DFT results

amorphous HfO2 with 6.7 OH per nm², reaction O-H* + GaMe3 → O-GaMe2* + CH4 (GaMe3 = trimethylgallium) at a full inhibitor layer of (dimethylamino)trimethylsilane (bound by SiMe3(NMe2) + H* → SiC3H9* + C2H7N; 2.5 per nm²), less one molecule per cell,, 1.19 nm² cell
functional: rev-vdW-DF2//r2SCAN+rVV10
remark: not checked against measurements; one patch of a glass that a learned potential made
transition-state energy (relative to the separated reactants): -0.51 eV
activation barrier (from the adsorbed state): 0.32 eV
shift of the transition-state energy by the inhibitor (inhibited less uninhibited surface, each at its best site): -0.08 eV
reaction energy (from the separated reactants to the adsorbed products): -2.29 eV
reaction energy (from the separated reactants to the separated products): -2.07 eV

bare TiN(100) surface, reaction [C2H5S2]* + Ru(tmm)(CO)3 → [C2H5S2]Ru(tmm)(CO)2* + CO (Ru(tmm)(CO)3 = tricarbonyl(trimethylenemethane)ruthenium) at a full inhibitor layer of 1,2-ethanedithiol (bound by ethanedithiol → C2H5S2* + ½ H2; 3.4 per nm²), less one molecule per cell,, 1.78 nm² supercell
functional: optB88-vdW//r2SCAN+rVV10
remark: not checked against measurements; a higher saddle may lie on the way; an unconfirmed saddle; the reference layer relaxed to a lower form
transition-state energy (relative to the separated reactants): 0.64 eV
activation barrier (from the adsorbed state): 1.64 eV

bare Cu(111), reaction C8H17S* + H2O → OctSH + OH* at a full inhibitor layer of 1-octanethiol (bound by OctSH → C8H17S* + ½ H2; 6.1 per nm²), 1.48 nm² cell
functional: RPBE//r2SCAN+rVV10
remark: r2SCAN+rVV10 missed its lab check on layers' densities and losses; a higher saddle may lie on the way; a lower path may exist
transition-state energy (relative to the separated reactants): 1.99 eV
largest barrier from a minimum on the path itself: 0.75 eV

amorphous SiO2 with 4.1 OH per nm², reaction CoCp(CO)2 → Co(C5H5)(CO)* + CO (CoCp(CO)2 = dicarbonyl(cyclopentadienyl)cobalt) at a full inhibitor layer of bis(dimethylamino)dimethylsilane (bound by SiMe2(NMe2)2 + H* → SiC4H12N* + C2H7N; 2.1 per nm²), less one molecule per cell,, 1.45 nm² cell
functional: optB88-vdW//r2SCAN+rVV10
remark: not checked against measurements; one patch of a glass that a learned potential made; the reference layer relaxed to a lower form; the slab has a lower form
transition-state energy (relative to the separated reactants): 1.24 eV
activation barrier (from the adsorbed state): 2.12 eV
shift of the transition-state energy by the inhibitor (inhibited less uninhibited surface, each at its best site): 0.07 eV
reaction energy (from the separated reactants to the adsorbed products): 1.20 eV
reaction energy (from the separated reactants to the separated products): 1.48 eV